Simulation summary

Bi2InOsO7 [Amm2] by r²SCAN => shear modulus G 59 GPa, elastic modulus 156 GPa
As9F [R3] by r2SCAN+rVV10 => shear modulus G 10 GPa, elastic modulus 25 GPa
TiNb5C4 [C2/m] by r²SCAN => shear modulus G 115 GPa, elastic modulus 296 GPa
BiPtRhIrO6 [P2/m] by r²SCAN => shear modulus G 80 GPa, elastic modulus 214 GPa
MgV2O3 [P-3m1] by r2SCAN+U => shear modulus G 114 GPa, elastic modulus 282 GPa
CaYH4 [P4/mmm] by r²SCAN => shear modulus G 46 GPa, elastic modulus 111 GPa
InSbSe [Pm] by r2SCAN+rVV10 => shear modulus G 11 GPa, elastic modulus 28 GPa
V5Ru3B12 [P-6m2] by r²SCAN => shear modulus G 214 GPa, elastic modulus 516 GPa
Zn2VN3 [Cmc21] by r²SCAN => shear modulus G 67 GPa, elastic modulus 178 GPa
LiSr2IO6 [Fm-3m] by r²SCAN => shear modulus G 61.3 GPa, elastic modulus 152 GPa
NiPd11Tl4H3 [Pmmm] by r²SCAN => shear modulus G 47 GPa, elastic modulus 127 GPa
In2Te3 [P61] by r2SCAN+rVV10 => shear modulus G 12 GPa, elastic modulus 30 GPa
Ta2NbFe4Al [P4/mmm] by r²SCAN => shear modulus G 91 GPa, elastic modulus 234 GPa
La2CuMnO6 [P-1] by r2SCAN+U => shear modulus G 67 GPa, elastic modulus 176 GPa
Ta3BC2 [Cmcm] by r²SCAN => shear modulus G 205.6 GPa, elastic modulus 507 GPa
Ti3Mn3GeSi2 [P-62m] by GGA-PBEsol => shear modulus G 118 GPa, elastic modulus 296 GPa
ZrCoNi4 [F-43m] by r²SCAN => shear modulus G 97 GPa, elastic modulus 250 GPa
YRhSb [Pnma] by r²SCAN => shear modulus G 45 GPa, elastic modulus 121 GPa
Co5Cu3Be6 [P4/mmm] by r²SCAN => shear modulus G 112 GPa, elastic modulus 279 GPa
Co2TiGe [Fm-3m] by r²SCAN => shear modulus G 99 GPa, elastic modulus 256 GPa
MgZnSnSb2Te [P3m1] by r2SCAN+rVV10 => shear modulus G 19 GPa, elastic modulus 50 GPa
FeGa3O6 [P-6m2] by r2SCAN+rVV10 => shear modulus G 75 GPa, elastic modulus 200 GPa
CrFeP2 [Pmn21] by r²SCAN => shear modulus G 122 GPa, elastic modulus 287 GPa
MgW2CN2 [P63/mmc] by r²SCAN => shear modulus G 234 GPa, elastic modulus 562 GPa